DFT results

InGaSb (In content 12.5%)/AlGaSb (Al content 31.25%) interface, strained to GaSb (001); HSE06 + spin-orbit coupling; electron barrier from the first layer into the second: 0.346 eV; hole barrier from the first layer into the second: 0.184 eV; calculated first layer's gap: 0.453 eV; calculated second layer's gap: 0.984 eV
Cu2HgSiS4(010) [Pmn21] covered by platinum diselenide (0001) [P-3m1]; r²SCAN+rVV10 with HSE06 band edges (remark: this method failed a lab check: a barrier's change between two metals on one substrate); electron barrier: 0.836 eV; hole barrier: 0.805 eV
Fm-3m Ir(110) on P21/m ZrSe3(001); r²SCAN+rVV10; shortest distance across: 2.45 Å; interface dipole: 0.395 eV
Fm-3m Au(110) on Pa-3 ZnSe2(110), fit 4; r²SCAN+rVV10 with HSE06 band edges (remark: this method failed a lab check: a barrier's change between two metals on one substrate); electron barrier: 0.945 eV; hole barrier: 0.708 eV
scandium monoselenide (100) [Fm-3m]/calcium chloride (110) [Pnnm] interface; r²SCAN+rVV10; shortest distance across: 2.56 Å; interface dipole: -0.351 eV
L12 yttrium trialuminide, (221)-oriented surface; DFT-r2SCAN; work function: 3.83 eV
In2Se3-tet on GaGeTe; r²SCAN+rVV10 with HSE06 band edges (remark: this method failed a lab check: barrier for holes); hole barrier from the lower sheet into the upper: 0.103 eV
yttrium platinum antimonide (110) [F-43m]/silicon(110) [Fd-3m] interface; r²SCAN+rVV10; work of separation: 2.02 J/m²; shortest distance across: 2.40 Å; interface dipole: -1.27 eV
yttrium scandate (001) [Pnma]/potassium telluride (110) [Fm-3m] interface; r²SCAN+rVV10 with HSE06 band edges; valence offset (film less substrate): -1.37 eV; conduction offset (film less substrate): 2.16 eV
trinickel diselenide (10-11) [R32]/PdCoO2(01-12) [R-3m] interface; r²SCAN+rVV10; work of separation: 1.38 J/m²; shortest distance across: 1.93 Å; contact potential: -0.434 eV
dimolybdenum boride (101) [I4/mcm]/gallium antimonide (110) [F-43m] interface; r²SCAN+rVV10 (remark: this method failed a lab check: work of separation); work of separation: 2.67 J/m²
SrGd2O4(001) [Pnma]/strontium orthotitanate (110) [I4/mmm] interface; r²SCAN+rVV10; work of separation: 1.36 J/m²; shortest distance across: 1.90 Å; interface dipole: -0.155 eV
Al(F) alloy at 600 K; DFT-r2SCAN; free energy of segregation to grain boundaries: -0.747 eV; segregation energy at the deepest site: -0.688 eV; volume added per dissolved atom: 4.63 Å³
F-43m VFeSb(110) on Fd-3m Ge(110); r²SCAN+rVV10; work of separation: 3.05 J/m²; shortest distance across: 2.30 Å; interface dipole: -0.0989 eV
lanthanum oxysulfide (0001) [P-3m1]/La3TaO7(110) [Cmcm] interface; r²SCAN+rVV10 with HSE06 band edges; valence offset (film less substrate): 0.305 eV; conduction offset (film less substrate): -0.540 eV
barium zincate (0001) [P3121] covered by Pd2B(101) [Pnnm]; r²SCAN+rVV10 with HSE06 band edges (remark: this method failed a lab check: a barrier's change between two metals on one substrate); electron barrier: 1.95 eV; hole barrier: 2.03 eV
gallium germanium telluride (0001) [R-3m]/hafnium disulfide (0001) [P-3m1] interface; r²SCAN+rVV10 with HSE06 band edges; valence offset (film less substrate): 1.59 eV; conduction offset (film less substrate): 0.546 eV
I-4 ZnAl2Se4(001) on Pmc21 AlInN2(100) [wurtzite (11-20)], fit 2; r²SCAN+rVV10; work of separation: 1.33 J/m²; shortest distance across: 1.81 Å; interface dipole: 0.994 eV
Pnma Cs2S(100) on I-4 Cu2ZnSnS4(100), fit 2; r²SCAN+rVV10; shortest distance across: 3.31 Å
Pm-3m TbZn(111) on P63/mmc MoSe2(0001); r²SCAN+rVV10; shortest distance across: 2.80 Å; interface dipole: -1.79 eV
platinum(111) deposited on YLF(112); r²SCAN+rVV10 (remark: this method failed a lab check: a work of adhesion's change between two substrates); work of separation: 0.490 J/m²; work of adhesion (at most twice the metal's surface energy): 0.491 J/m²; contact angle: 140 degrees
MgPSe3(0001) [R-3]/lithium telluride (110) [Fm-3m] interface; r²SCAN+rVV10 with HSE06 band edges; valence offset (film less substrate): -1.57 eV; conduction offset (film less substrate): -1.49 eV
Ti on BeTe(110); r²SCAN with HSE06 band edges (remark: this method failed a lab check: a barrier's change between two contacts on one III–V crystal; this method failed a lab check: a barrier's change between two nitrides or other such compounds on Si or Ge); electron barrier: 1.36 eV; hole barrier: 1.05 eV
Bi2Te2Se(0001) [R-3m]/tellurium dioxide (110) [P41212] interface; r²SCAN+rVV10; work of separation: 0.176 J/m²; shortest distance across: 3.47 Å; interface dipole: -0.127 eV
AlAs0.625Sb0.375/AlAs0.8125Sb0.1875 on AlAs0.8125Sb0.1875(001); HSE06 + spin-orbit coupling; electron barrier from the first layer into the second: -0.0801 eV; hole barrier from the first layer into the second: 0.286 eV; calculated first layer's gap: 1.44 eV; calculated second layer's gap: 1.65 eV
titanium trisulfide (001) [P21/m]/selenium(10-10) [P3121] interface; r²SCAN+rVV10; work of separation: 0.272 J/m²; shortest distance across: 3.34 Å; interface dipole: -0.0393 eV
lanthanum oxytelluride (101) [I4/mmm]/hafnium oxide (111) [Fm-3m] interface, lattice match 2; r²SCAN+rVV10; work of separation: 0.779 J/m²; shortest distance across: 1.93 Å; interface dipole: -1.28 eV
Au on amorphous Al2O3; r²SCAN with HSE06 band edges (remark: a learned potential made the glass; doubtful); hole barrier: 3.17 eV
monolayer tin monoxide contacted by 1T-TaSe2; r²SCAN+rVV10 with HSE06 band edges (remark: this method failed a lab check: a barrier's change between two contacts, against spectra); electron barrier: 2.63 eV; hole barrier: 1.36 eV
iron(110) [Im-3m]/TmAu(110) [Pm-3m] interface; r²SCAN+rVV10; work of separation: 3.21 J/m²; shortest distance across: 2.56 Å; contact potential: 1.37 eV
indium(110) [I4/mmm]/gadolinium tantalate (11-1) [P2/c] interface; r²SCAN+rVV10; shortest distance across: 2.42 Å; interface dipole: 0.515 eV
MgMoN2(10-12) [P63/mmc] covered by calcium(110) [Fm-3m]; r²SCAN+rVV10 with HSE06 band edges (remark: this method failed a lab check: a barrier's change between two metals on one substrate); electron barrier: 1.10 eV; hole barrier: 0.181 eV